First-principles data

Task: estimate the DD-PBE0 on HSE06 geometries result for the point defect $\mathrm{Sc_{Si}}$ in elemental silicon (charge 0, spin 1/2, about Cs symmetry, nucleus: Si with 4 Si at 2.32 to 2.36 Å, 2.32 Å from the atom with the most spin, mean of 2 alike) (remark: sensitive to the k-mesh).
Answer: integrated spin magnetization in the atom's Voronoi volume 0.018 electrons